First-principles data

Q: What does the free ion's multiplets give for the europium cadmium arsenide EuCd2As2 [P-3m1, no. 164]?
A: The 300 K effective moment of the f-block ion in the free-ion limit is 7.9 μB.

Q: What does the free ion's multiplets give for NpPd5Al2 [I4/mmm]?
A: The 300 K effective moment of the f-block ion in the free-ion limit is 2.9 μB.